Simulation summary

The (0001) surface of Li3Ga2 in R-3m (18.4 Å film) was studied in DFT (r2SCAN), where its surface formation energy equals 2.0 J/m^2.